DFT results

When L10 AuCu (at a pressure of 9 GPa) is calculated with GGA-PBEsol, the elastic modulus C13 is 208.4 GPa, the elastic modulus C33 is 225.7 GPa, the elastic modulus C44 is 95.43 GPa, the Hill-averaged Poisson ratio is 0.401, the isotropic aggregate VP is 4.187 km s⁻¹ and the vt (polycrystal) is 1.701 km s⁻¹.

When ZnO is calculated with GGA-PBEsol, the elastic modulus C13 is 110.0 GPa, the elastic modulus C33 is 213.3 GPa, the elastic modulus C44 is 36.26 GPa, the Hill-averaged Poisson ratio is 0.372, the isotropic aggregate VP is 5.925 km s⁻¹ and the vt (polycrystal) is 2.673 km s⁻¹. Measurements on it find a C13 of 101.3 GPa (hexagonal, single crystal, 293 K, ultrasonic), a C33 of 209.5 GPa (hexagonal), a C44 of 44.3 GPa (wurtzite), a Poisson's ratio of 0.358 (hexagonal, 293 K, polycrystal average from single-crystal data), a longitudinal speed of sound of 6.37 km/s (303 K) and a transverse speed of sound of 2868 m/s (ceramic, conventionally sintered, extrapolated to zero porosity, ultrasonic velocity).

When Al3Ag in P4/mmm (in the Ru3Ag lattice) is calculated with r²SCAN, the elastic modulus C13 is 106.5 GPa, the elastic modulus C33 is 238.3 GPa, the elastic modulus C44 is 70.41 GPa, the Drude plasma energy ħω_p averaged over directions is 9.197 eV, the free-carrier plasma energy in the ab plane is 9.911 eV and the Drude ħω_p (c-axis component) is 7.571 eV.

We ran r2SCAN+D3(BJ) on KNaTe in P4/nmm and found that its elastic modulus C13 is 14.39 GPa, its elastic modulus C33 is 31.85 GPa, its elastic modulus C44 is 9.56 GPa, its Hill-averaged Poisson ratio is 0.270, its isotropic aggregate VP is 3.304 km s⁻¹ and its vt (polycrystal) is 1.855 km s⁻¹.